First-principles data

According to MACE-MPA-0 (machine-learned potential), CdPd2Zn (Fm-3m) (remark: without LO-TO splitting) has a highest Γ-point phonon frequency of 163 cm-1. According to PBEsol, NiO4Sb (I41md) (lattice fixed to that of NiPO4) has a density of states N(E) averaged over approximately EF ± 0.4 eV of 0.254 states/eV per atom, a near-EF spin polarization of -13.42 % and a largest atomic spin magnetic moment of 0.653 μ_B. At the PBEsol level, AsCs3S4 (I-43m) shows a formation energy per atom of -0.9 eV per atom. At the BEEF-vdW level, ordered Hf0.5Ti0.5Nb0.5Ta0.5C2 (P-1) ((100) biaxial strain, ε∥ = -2.4%, ε⊥ = 0) shows a density of states N(E) averaged over approximately EF ± 0.4 eV of 0.283 states/eV per atom. At the r²SCAN level, Ag2Li7Mg5Ni4 (Cm) (under biaxial strain of -1% in the (001) plane) shows a first-shell Ni bond distance (max.) of 3.311 Å and a strain component in the direction normal to (001) of 0.677 %. According to r²SCAN, As4In7N2P (Imm2) (at 1.5 GPa) has a first-shell As bond distance (max.) of 2.589 Å and a relative change in volume ΔV/V0 of -1.934 %. According to HSE06, CaAuAs (I41md) has a density of states N(E) averaged over approximately EF ± 0.2 eV of 0.194 states/eV per atom. At the PET-OMat-S+D3(BJ) (machine-learned potential) level, HgS7Zn6 (R3m) shows an average volume per atom of 20 A^3/atom. According to PBEsol+DMFT, FeZn6 (Fm-3m) (+3% biaxial strain in the (111) plane) has a maximum long-time d-shell magnetic moment in the paramagnetic phase of 0.551 μ_B, a max. d-shell μ_inst of 1.767 μ_B and a quasiparticle mass enhancement 1/Z of 1.444. According to PBEsol, AgCu6Ni (Pmm2) (under biaxial strain of -1% in the (010) plane) has a calculated energy band gap of 0.0 eV. At the BEEF-vdW level, O12Si2Y5 (C2/m) shows a calculated energy band gap of 0.0 eV. According to r²SCAN, In3Pt4Y2 (P-3m1) has a density of states N(E) averaged over approximately EF ± 0.2 eV of 0.443 states/eV per atom. According to PBEsol, Cl2KTl (R-3m) has a bulk modulus of 21 GPa. According to SCAN, In2CaGe (Fm-3m) (on the lattice of Li2CaGe) has a density of states N(E) averaged over approximately EF ± 0.2 eV of 0.370 states/eV per atom and an average Fermi velocity of 10.10 10⁵ m/s. At the vdW-DF-cx level, LiFeI4 (P2/m) (spins ferromagnetic) (remark: doubtful: it includes the strain energy of another functional's geometry) shows a formation energy per atom of -0.9 eV per atom. According to r2SCAN+D3(BJ), InSb3S2Te4 (Pm) (+2% biaxial strain in the (001) plane) has an energy difference ΔE with respect to the unstrained lattice of 4.843 meV atom⁻¹ and an avg. in-plane stress (+ = tension) of 1.272 GPa. According to PBEsol, Ta2SC (P63/mmc) has a density of states N(E) averaged over approximately EF ± 0.2 eV of 0.362 states/eV per atom. At the r²SCAN level, InN (under biaxial strain of +1.5% in the (0001) plane) shows a lowest ω_opt(Γ) (< 0 if imaginary) of 89.84 cm-1. According to HISS, Cu3Fe6Ni2Pd (P4/mmm) (under biaxial strain of -1.5% in the (001) plane) has a density of states N(E) averaged over approximately EF ± 0.4 eV of 0.357 states/eV per atom, a near-EF spin polarization of -43.20 % and a largest atomic spin magnetic moment of 3.280 μ_B. According to PBEsol, beta-WB (Cmcm) (+0.8% uniaxial strain along [010]) has a density of states N(E) averaged over approximately EF ± 0.2 eV of 0.408 states/eV per atom, an average Fermi velocity of 6.537 10⁵ m/s, an energy difference ΔE with respect to the unstrained lattice of 0.768 meV atom⁻¹ and an applied uniaxial stress (σ > 0 for tension) of 2.750 GPa. At the r²SCAN level, AlCl6Pd (P-1) shows an average volume per atom of 21 A^3/atom. At the PBEsol level, Co3MoPt3Ti (P-4m2) (under biaxial strain of -2.25% in the (001) plane) shows a unit-cell parameter a of 3.653 Å, a lattice parameter c of 7.761 Å, a theoretical density of 14.53 g/cm^3, an avg. NN distance rNN of 2.586 Å, a shortest bond length from Pt to its first coordination sphere of 2.583 Å and a first-shell Pt bond distance (max.) of 2.738 Å. According to PET-OMat-S (machine-learned potential), ordered Ga0.75Al0.25P0.25As0.75 (Pmm2) (+3% strain along the [100] axis, no transverse cell relaxation) has an energy difference ΔE with respect to the unstrained lattice of 7.793 meV atom⁻¹ and an applied uniaxial stress (σ > 0 for tension) of 3.515 GPa. According to r²SCAN, InGaN2 (P-3m1) has an average volume per atom of 11 A^3/atom.